Co$_3$B(100) surface [Pnma], top layer Co, then B by DFT-r2SCAN => Co magnetic moment (topmost sites, within atomic spheres) 1.89 μ_B
D8₈ Mn$_5$Si$_3$(10$\bar{1}$1) surface, top layer half a layer of Mn, then MnSi, MnSi, MnSi, 2 Mn and MnSi by DFT-r2SCAN => Mn magnetic moment (topmost sites, within atomic spheres) 3.93 μ_B
NaCu(SO$_4$)F(100) surface [C2/c], top layer O, then O and NaCuSF by DFT-r2SCAN => Cu magnetic moment (topmost sites, within atomic spheres) 0.71 μ_B
cubic Laves phase PuNi$_2$(100) surface, top layer half a layer of Ni, then Pu by DFT-r2SCAN => Pu magnetic moment (topmost sites, within atomic spheres) 4.93 μ_B
Ni$_2$GaO$_4$(111) surface [Fd$\bar{3}$m], top layer half a layer of Ni, then Ga by DFT-r2SCAN => Ni magnetic moment (topmost sites, within atomic spheres) 1.50 μ_B
Ta$_5$Se$_8$(11$\bar{1}$) surface [C2/m], top layer Se, then Se and TaSe$_2$ by DFT-r2SCAN => Ta magnetic moment (topmost sites, within atomic spheres) 0.03 μ_B
Ca$_2$MnO$_4$(110) surface [I4/mmm], top layer half a layer of O, then Ca$_2$MnO$_2$ by r2SCAN+U => Mn magnetic moment (topmost sites, within atomic spheres) 2.39 μ_B
Ni$_2$Pt(11$\bar{2}$) surface [C2/m], top layer Ni$_2$Pt, then Ni$_2$Pt by DFT-r2SCAN => Pt magnetic moment (topmost sites, within atomic spheres) 0.34 μ_B, Ni magnetic moment (topmost sites, within atomic spheres) 1.00 μ_B
CsNiCl$_3$(10$\bar{1}$0) surface [P6$_3$/mmc], top layer Cs, then Cl by r2SCAN+U+rVV10 => Ni magnetic moment (topmost sites, within atomic spheres) 1.67 μ_B
LaMnNiGe$_2$(001) surface [I$\bar{4}$m2], top layer half a layer of La, then Ge by DFT-r2SCAN => Mn magnetic moment (topmost sites, within atomic spheres) 3.56 μ_B, Ni magnetic moment (topmost sites, within atomic spheres) 0.10 μ_B
GdRu$_2$Ge$_2$(101) surface [I4/mmm], top layer half a layer of Gd, then Ru by DFT-r2SCAN => Gd magnetic moment (topmost sites, within atomic spheres) 7.10 μ_B
Li3SrMnN3 [R-3], (0001) surface, ending in 3 Li over 3 N by DFT-r2SCAN => Mn magnetic moment (topmost sites, within atomic spheres) 1.69 μ_B
NaVSi2O6 [C2/c], (110) surface, ending in O over VO by r2SCAN+U => V magnetic moment (topmost sites, within atomic spheres) 1.45 μ_B
GdNiSb$_2$(100) surface [P4/nmm], top layer GdNiSb$_2$, then GdNiSb$_2$ by DFT-r2SCAN => Gd magnetic moment (topmost sites, within atomic spheres) 7.07 μ_B
hetaerolite (ZnMn$_2$O$_4$), (110) face, top layer half a layer of Zn, then 2 O by r2SCAN+U => Mn magnetic moment (topmost sites, within atomic spheres) 3.31 μ_B
FeCr$_2$S$_4$(40$\bar{1}$) surface [C2/m], top layer half a layer of Fe, then S by DFT-r2SCAN => Fe magnetic moment (topmost sites, within atomic spheres) 3.14 μ_B, Cr magnetic moment (topmost sites, within atomic spheres) 2.67 μ_B
Sr$_2$Ag(AsO$_4$)$_2$(310) surface [C2/m], top layer 2 O, then O by DFT-r2SCAN => Ag magnetic moment (topmost sites, within atomic spheres) 0.31 μ_B
CaMn2O4 [Pbcm], (010) surface, ending in 2 O over 2 Mn by r2SCAN+U => Mn magnetic moment (topmost sites, within atomic spheres) 3.03 μ_B
VAs(010) surface [Cmcm], top layer As, then 2 V by DFT-r2SCAN => V magnetic moment (topmost sites, within atomic spheres) 1.69 μ_B
Mg$_4$VO$_5$(110) surface [I4/m], top layer half a layer of VO, then MgO by r2SCAN+U => V magnetic moment (topmost sites, within atomic spheres) 2.14 μ_B
ordered ScIn$_{0.75}$Al$_{0.25}$(104) surface [P4/mmm], top layer Sc$_4$In$_3$Al, then Sc$_4$In$_3$Al by DFT-r2SCAN => Sc magnetic moment (topmost sites, within atomic spheres) 0.40 μ_B
ScMn$_2$BC(112) surface [Cmcm], top layer Mn, then B by DFT-r2SCAN => Mn magnetic moment (topmost sites, within atomic spheres) 2.96 μ_B
NpO$_2$F$_2$(0001) surface [R$\bar{3}$m], top layer O, then NpF$_2$ by r2SCAN+rVV10 => Np magnetic moment (topmost sites, within atomic spheres) 0.75 μ_B
A15 V3Au [Pm-3n], (100) surface, ending in half a plane of V over V2Au by DFT-r2SCAN => V magnetic moment (topmost sites, within atomic spheres) 1.94 μ_B